Calculated properties

m-HfO<sub>2</sub>, fluorine on the oxygen site adjacent to interstitial hydrogen, charge -1, spin 1/2, on the O site with 3 Hf at a mean 2.08 Å, about C1 symmetry, nucleus: Hf with 7 O at 2.05 to 2.26 Å, 3.41 Å from the atom with the most spin by DD-PBE0 on HSE06 geometries (remark: this charge is never the stable one) → net unpaired spin inside the atomic Voronoi polyhedron 0.015 electrons
GaN (P63mc) with Sn on 1.39% of the Ga sites (6.1×10²⁰ cm⁻³), periodic array of neutral dopants, at the undoped r2SCAN lattice, no spin-orbit coupling by r2SCAN (remark: not checked against measurements) → n/N<sub>D</sub> 1